First-principles data

Q: What does DFT-PBEsol give for AgO₆SbSr₂ [I4/m] (remark: doubtful)?
A: The static ε_r is 19.3.

Task: estimate the DFT-PBEsol result for a neutral native gold interstitial in Au₈CaPd₄ [C2/m] (26-atom cell, μ_i = μ_i(pure element)).
Answer: ΔE_f 1.55 eV

Task: estimate the DFT-HSE06 result for a neutral niobium vacancy (site 1 of 2) in N₃Nb₂Zr [R32] (supercell of 48 atoms).
Answer: DOS within ~0.4 eV of E_F 0.286 states/eV per atom

Q: What does DFT-PBEsol give for lead-site gallium in Pb₃Th₅ [P6₃/mcm] (1/12 substitution)?
A: The DOS within ~0.4 eV of E_F is 0.976 states/eV per atom.